Computed values

F at the asymmetric 52.2° grain boundary (3 -4 0)/(2 -11 10) (Σ75) in fcc Rh, lowest-energy solute arrangement identified, 3.69 per nm² by PBEsol (remark: not checked against measurements; the solute changed the boundary's structure) → segregation energy from its most stable site in bulk Rh (negative if bound) (mean per solute atom) -2.29 eV